DFT results

We ran PET-MAD-S 1.6 (machine-learned potential) on K₂TaVO₆ (No. 123) and found that its elastic stiffness coefficient c44 is 113.0 GPa, its Poisson's ratio (Voigt–Reuss–Hill average) is 0.218, its polycrystalline longitudinal elastic wave velocity v_l is 7.964 km s⁻¹, its polycrystalline shear wave velocity is 4.780 km s⁻¹ and its Debye temperature Θ_D from the average sound velocity is 689.7 K.